Computed values

AgKGeS3 (#7), gap: HSE06, wavelength: 193, period: 100, width: 30, height: 150 by Meep, on r2SCAN with the gap of HSE06 -> wire grid polarizer contrast ratio at 193 nm 41.5 dB, TM transmittance of the wire-grid polarizer at 193 nm 26 %
ScGdNaKS4 (#10), gap: own, wavelength: 193, period: 100, width: 30, height: 150 by Meep, on r2SCAN with the gap of VASP's r2SCAN -> wire grid polarizer contrast ratio at 193 nm 32.8 dB, TM transmittance of the wire-grid polarizer at 193 nm 28 %
Pd2Mg9La (#141) by Meep, on r2SCAN -> wire grid polarizer contrast ratio at 193 nm 1.0 dB, TM transmittance of the wire-grid polarizer at 193 nm 17 %
Y3Gd4LaO8Te2F4 (#99), gap: HSE06, wavelength: 193, period: 100, width: 30, height: 150 by Meep, on r2SCAN with the gap of HSE06 -> wire grid polarizer contrast ratio at 193 nm 53.5 dB